Computed values

Within r2SCAN ΔSCF on r2SCAN+rVV10 geometries, a Si atom (bonded to 4 C) of intact adsorbed SiMe4 on Ru(0001)-(2×2) with 0.25 ML of O in hcp sites (areal coverage of 0.99 per square nanometer) (remark: not checked against measurements; the hole is probably overscreened in this small cell) is found to have a core-level Si 2p3/2 binding-energy shift (relative to Si bonded to 4 C in gaseous SiMe4, after adding the adsorbate-free surface's work function) of -0.51 eV and a final-state (screening) part of the Si 2p3/2 shift (relative to Si bonded to 4 C in gaseous SiMe4, after adding the adsorbate-free surface's work function) of -1.52 eV.
A Si atom (in C3H9Si; bonded to 3 C, and to N of the surface) of the adsorbed product of the step N-H* + SiMe3(NMe2) → N-SiMe3* + HNMe2 on α-cristobalite SiO2(101) surface with 4.9 NH2 groups per nm² (areal coverage of 0.61 per square nanometer) was studied in HSE06 ΔSCF on r2SCAN+rVV10 geometries (remark: not checked against measurements; one of several forms of this termination; the surface is metastable, as it has a lower form; the product may have lower forms), where its Si 2p3/2 core-electron binding energy shift (ΔCEBE) from Si attached to N and 3 C in an isolated Me3SiNMe2 molecule equals -0.88 eV.
Within PBEsol ΔSCF on r2SCAN+rVV10 geometries, a Si atom (bonded to 3 Cl and Si, and to O of the surface) of intact adsorbed Si2Cl6 on hydroxyl-covered (0001) face of alpha-Al2O3 bearing 15.3 bridged OH groups per square nanometre (areal coverage of 0.73 per square nanometer) (remark: not checked against measurements; partly dissociated, with a bond stretched by over 18%; a bond of the surface opens) is found to have a chemical shift ΔE_b of the silicon 2p3/2 binding energy relative to silicon bonded to 3 chlorine atoms and to silicon in Si2Cl6 vapour of -2.94 eV.